Relaxed structures from a DFT study of the etch step (*O)SiF3 + HF(g) + HF(g) → *OH + HF(g) + SiF4(g) (HF breaking the last Si-O back bond, with a second HF as the proton's relay; once the site has reacted with 2 HF; the site also has a dative bond to *NH2) on amorphous Si2N2O with 1.7 NH2, 3.4 OH and 3.4 NH per nm²

They can include metastable forms, forms that only their symmetry keeps from distorting, and reference structures, such as a clean host or a free molecule. Many lattices were held, and may come from another functional. Learned potentials proposed many of the starting structures, and made any amorphous part.

A slab (5 F, 27 H, 38 N, 17 O and 35 Si atoms), relaxed in r2SCAN+rVV10 with the first 43 atoms held:
122
Lattice="10.922 0 0 0.0679 10.7905 0 0 0 30" pbc="T T F"
H 0.708 9.594 6
H 10.115 7.177 6.79
N 0.896 10.101 6.853
H 7.609 5.787 6.981
H 4.85 7.588 7.139
H 3.106 3.447 7.18
H 0.412 4.178 7.151
H 6.426 8.573 7.281
H 3.903 5.499 7.486
H 7.761 3.693 7.649
O 9.733 1.228 7.785
H 4.053 0.94 7.923
N 7.094 8.241 7.956
Si 10.594 10.637 7.956
N 2.712 3.195 8.079
Si 4.576 6.609 8.206
Si 7.427 6.565 8.23
Si 10.137 7.73 8.165
N 9.49 9.339 8.226
N 7.232 0.273 8.261
Si 1.631 9.395 8.302
H 3.095 9.39 8.338
N 7.762 3.069 8.437
Si 1.142 3.917 8.402
H 6.286 0.528 8.525
Si 8.35 1.501 8.583
N 0.922 7.84 8.628
Si 3.59 1.934 8.909
Si 7.85 9.495 8.861
N 6.018 6.035 9.082
N 8.939 6.819 9.06
N 0.775 10.541 9.269
N 3.588 7.161 9.469
O 0.424 2.97 9.571
N 1.164 5.246 9.554
Si 1.85 6.815 9.665
O 4.874 2.335 9.835
O 2.588 1.441 10.069
Si 8.107 3.356 10.133
N 8.503 1.684 10.305
N 9.365 4.446 10.44
Si 9.002 6.091 10.548
Si 0.161 4.258 10.594
Si 1.472 0.422 10.615
N 7.658 9.67 10.606
Si 6.155 5.455 10.713
N 6.686 3.826 10.952
Si 3.834 7.154 11.191
Si 7.778 0.545 11.263
Si 5.558 2.572 11.301
N 7.503 6.329 11.334
O 10.34 6.61 11.276
O 2.454 9.998 11.271
N 2.103 7.227 11.352
O 4.783 5.858 11.482
N 0.49 1.022 11.928
N 6.271 1.112 11.967
Si 1.808 8.745 12.077
N 0.144 9.089 12.098
O 4.396 8.328 12.171
O 4.614 3.367 12.341
Si 7.963 9.219 12.303
N 0.395 4.003 12.351
N 8.821 10.728 12.532
Si 10.401 7.628 12.551
Si 10.487 10.601 12.714
Si 0.862 2.413 12.905
N 8.802 7.913 12.947
Si 7.936 6.44 12.972
Si 5.899 0.145 13.416
N 2.474 2.363 13.411
N 6.619 9.313 13.371
Si 3.766 3.444 13.708
Si 10.632 5.039 13.679
N 8.902 5.182 13.66
N 0.312 6.688 13.69
N 2.326 8.586 13.735
Si 3.986 8.972 13.669
N 4.271 10.693 13.679
N 6.767 6.428 14.189
O 0.023 2.102 14.294
O 10.745 10.422 14.334
Si 3.261 1.152 14.405
O 3.564 4.917 14.354
O 6.621 0.909 14.692
O 6.977 3.57 14.733
Si 1.367 7.56 14.731
Si 6.476 8.094 14.69
N 4.444 2.366 14.878
Si 7.643 5.057 14.886
N 4.819 8.295 14.975
Si 6.081 2.328 15.237
Si 0.349 0.826 15.278
N 0.175 4.555 15.283
H 0.437 3.592 15.431
N 2.05 0.652 15.496
H 10.874 9.031 15.569
H 1.337 5.565 15.691
N 2.097 6.355 15.809
H 4.39 7.996 15.839
H 10.33 4.755 15.932
O 7.495 8.297 15.922
O 0.569 8.365 15.906
Si 3.657 5.335 15.99
F 5.179 4.682 16.186
H 2.357 10.768 16.216
H 7.782 9.173 16.274
N 8.215 5.287 16.477
O 10.544 0.892 16.698
H 8.422 6.271 16.651
H 1.93 6.738 16.742
H 9.672 0.45 16.84
F 2.912 4.238 16.894
N 6.335 2.276 17.033
F 4.172 6.54 16.981
F 8.329 10.477 17.061
H 7.596 4.988 17.221
H 7.306 2.484 17.273
H 6.146 1.306 17.477
H 5.742 2.982 17.472
H 7.29 10.578 17.642
F 6.3 10.763 18.061

A slab (5 F, 27 H, 38 N, 17 O and 35 Si atoms), relaxed in r2SCAN+rVV10 with the first 43 atoms held:
122
Lattice="10.922 0 0 0.0679 10.7905 0 0 0 30" pbc="T T F"
H 0.708 9.594 6
H 10.115 7.177 6.79
N 0.896 10.101 6.853
H 7.609 5.787 6.981
H 4.85 7.588 7.139
H 3.106 3.447 7.18
H 0.412 4.178 7.151
H 6.426 8.573 7.281
H 3.903 5.499 7.486
H 7.761 3.693 7.649
O 9.733 1.228 7.785
H 4.053 0.94 7.923
N 7.094 8.241 7.956
Si 10.594 10.637 7.956
N 2.712 3.195 8.079
Si 4.576 6.609 8.206
Si 7.427 6.565 8.23
Si 10.137 7.73 8.165
N 9.49 9.339 8.226
N 7.232 0.273 8.261
Si 1.631 9.395 8.302
H 3.095 9.39 8.338
N 7.762 3.069 8.437
Si 1.142 3.917 8.402
H 6.286 0.528 8.525
Si 8.35 1.501 8.583
N 0.922 7.84 8.628
Si 3.59 1.934 8.909
Si 7.85 9.495 8.861
N 6.018 6.035 9.082
N 8.939 6.819 9.06
N 0.775 10.541 9.269
N 3.588 7.161 9.469
O 0.424 2.97 9.571
N 1.164 5.246 9.554
Si 1.85 6.815 9.665
O 4.874 2.335 9.835
O 2.588 1.441 10.069
Si 8.107 3.356 10.133
N 8.503 1.684 10.305
N 9.365 4.446 10.44
Si 9.002 6.091 10.548
Si 0.161 4.258 10.594
Si 1.47 0.424 10.616
N 7.66 9.671 10.608
Si 6.158 5.46 10.715
N 6.689 3.83 10.948
Si 3.835 7.155 11.187
Si 7.783 0.545 11.266
Si 5.563 2.578 11.295
O 10.339 6.618 11.273
O 2.451 9.999 11.272
N 7.502 6.332 11.35
N 2.104 7.228 11.351
O 4.787 5.864 11.485
N 0.484 1.021 11.929
N 6.284 1.125 11.975
Si 1.808 8.744 12.077
N 0.146 9.09 12.117
O 4.409 8.331 12.155
O 4.608 3.391 12.305
N 0.396 4.005 12.346
Si 7.97 9.214 12.302
N 8.823 10.724 12.535
Si 10.402 7.624 12.557
Si 10.489 10.603 12.728
Si 0.863 2.417 12.896
Si 7.944 6.429 12.994
N 8.805 7.909 12.956
Si 5.911 0.155 13.417
N 2.481 2.361 13.367
N 6.629 9.318 13.375
N 8.899 5.156 13.643
Si 3.997 8.973 13.65
N 4.285 10.688 13.646
Si 3.761 3.452 13.67
Si 10.628 5.032 13.677
N 0.314 6.682 13.692
N 2.342 8.573 13.727
Si 3.278 1.153 14.35
O 0.045 2.118 14.299
O 3.543 4.919 14.322
N 6.828 6.452 14.271
O 10.737 10.446 14.353
O 6.61 0.899 14.721
Si 1.38 7.549 14.726
Si 6.478 8.117 14.699
N 4.457 2.37 14.813
O 7.044 3.549 14.808
Si 7.696 5.054 14.947
N 4.823 8.32 14.976
Si 0.389 0.845 15.279
Si 6.076 2.339 15.255
N 0.162 4.569 15.288
N 2.089 0.623 15.438
H 0.313 3.594 15.494
H 10.928 9.061 15.558
H 1.346 5.543 15.676
N 2.102 6.339 15.802
H 4.374 7.894 15.775
H 10.351 4.907 15.923
O 0.604 8.377 15.898
Si 3.654 5.302 15.968
O 7.459 8.427 15.967
F 5.159 4.633 16.138
H 2.384 10.666 16.087
H 7.564 9.341 16.257
N 8.261 5.314 16.508
O 10.701 0.913 16.741
H 1.933 6.713 16.737
F 2.896 4.212 16.867
H 8.227 6.252 16.884
F 4.196 6.514 16.94
H 9.741 0.848 16.985
N 6.205 2.189 17.052
H 8.351 4.594 17.219
H 7.041 1.541 17.308
H 5.341 1.826 17.452
H 6.384 3.09 17.5
F 8.309 0.916 17.596
H 8.585 2.184 18.144
F 8.581 3.141 18.399

A slab (5 F, 27 H, 38 N, 17 O and 35 Si atoms), relaxed in r2SCAN+rVV10 with the first 43 atoms held:
122
Lattice="10.922 0 0 0.0679 10.7905 0 0 0 30" pbc="T T F"
H 0.708 9.594 6
H 10.115 7.177 6.79
N 0.896 10.101 6.853
H 7.609 5.787 6.981
H 4.85 7.588 7.139
H 3.106 3.447 7.18
H 0.412 4.178 7.151
H 6.426 8.573 7.281
H 3.903 5.499 7.486
H 7.761 3.693 7.649
O 9.733 1.228 7.785
H 4.053 0.94 7.923
N 7.094 8.241 7.956
Si 10.594 10.637 7.956
N 2.712 3.195 8.079
Si 4.576 6.609 8.206
Si 7.427 6.565 8.23
Si 10.137 7.73 8.165
N 9.49 9.339 8.226
N 7.232 0.273 8.261
Si 1.631 9.395 8.302
H 3.095 9.39 8.338
N 7.762 3.069 8.437
Si 1.142 3.917 8.402
H 6.286 0.528 8.525
Si 8.35 1.501 8.583
N 0.922 7.84 8.628
Si 3.59 1.934 8.909
Si 7.85 9.495 8.861
N 6.018 6.035 9.082
N 8.939 6.819 9.06
N 0.775 10.541 9.269
N 3.588 7.161 9.469
O 0.424 2.97 9.571
N 1.164 5.246 9.554
Si 1.85 6.815 9.665
O 4.874 2.335 9.835
O 2.588 1.441 10.069
Si 8.107 3.356 10.133
N 8.503 1.684 10.305
N 9.365 4.446 10.44
Si 9.002 6.091 10.548
Si 0.161 4.258 10.594
Si 1.466 0.435 10.611
N 7.651 9.668 10.607
Si 6.154 5.454 10.714
N 6.686 3.827 10.955
Si 3.831 7.149 11.186
O 2.448 10 11.246
Si 7.765 0.548 11.259
Si 5.555 2.568 11.303
N 7.504 6.337 11.336
O 10.32 6.587 11.332
N 2.095 7.217 11.348
O 4.784 5.859 11.484
N 0.483 1.038 11.92
N 6.265 1.107 11.971
Si 1.779 8.75 12.03
N 0.115 9.088 12.019
O 4.409 8.342 12.128
O 4.59 3.354 12.317
Si 7.95 9.231 12.311
N 0.381 4.01 12.37
N 8.806 10.737 12.53
Si 10.393 7.651 12.573
Si 10.478 10.6 12.674
Si 0.857 2.413 12.935
Si 7.945 6.474 12.965
N 8.797 7.939 12.977
Si 5.9 0.152 13.435
N 2.469 2.364 13.431
N 6.608 9.302 13.385
Si 3.956 8.986 13.606
Si 3.783 3.428 13.71
Si 10.626 5.059 13.693
N 8.883 5.193 13.671
N 2.305 8.613 13.667
N 4.272 10.69 13.685
N 0.271 6.742 13.77
N 6.757 6.434 14.168
O 0.025 2.065 14.329
O 3.622 4.921 14.311
O 10.761 10.365 14.264
Si 3.262 1.153 14.421
O 6.894 3.515 14.519
O 6.627 0.881 14.713
Si 7.523 4.976 14.734
Si 1.411 7.617 14.735
Si 6.381 8.081 14.681
N 4.45 2.351 14.881
N 4.707 8.177 14.889
Si 0.354 0.728 15.24
Si 6.091 2.301 15.304
N 0.178 4.532 15.262
N 2.052 0.597 15.483
H 0.176 3.549 15.485
H 1.502 5.521 15.569
N 2.166 6.337 15.739
H 4.331 8.19 15.827
Si 3.74 5.381 15.935
H 10.662 5.084 15.998
O 0.94 8.557 15.966
F 5.29 4.787 16.075
O 7.085 8.357 16.102
H 2.335 10.605 16.094
H 10.926 8.69 16.232
H 8.023 8.596 16.267
N 7.823 5.112 16.524
O 10.478 0.751 16.644
H 1.942 6.661 16.682
F 3.044 4.261 16.849
H 8.718 5.574 16.813
H 10.025 10.751 16.847
H 7.69 4.171 16.945
H 7.072 5.698 16.9
F 9.506 8.747 16.91
N 6.523 2.406 16.967
F 4.212 6.553 16.992
H 9.723 7.575 17.115
F 9.957 6.516 17.193
H 6.931 1.565 17.358
H 5.786 2.735 17.58
